Simulation summary

With TASK, we obtain for Mn3WO6 in R-3 (-0.5% uniaxial strain along [11-20]) (remark: not the ground state) a magnetic moment of 1.50 μB per atom.

With PBEsol, we obtain for Fe2CrCSn in P4/mmm (biaxially strained by +1% in the (001) plane) a magnetic moment of 0.73 μB per atom.

Calculations on Fe2B3 in Cmcm with LDA+SOC yield a magnetic moment of 0.44 μB per atom.

With optPBE-vdW, we obtain for Hf2Fe3Ni4 in C2/m a magnetic moment of 0.45 μB per atom.